Simulation summary

HSE06 hybrid DFT run on SiGeN₂O (space group P1, #1) (remark: doubtful: it includes the strain energy of another functional's geometry) finished: energy of mixing from Ge2N2O and Si2N2O in the Cc structure = -0.766 meV/atom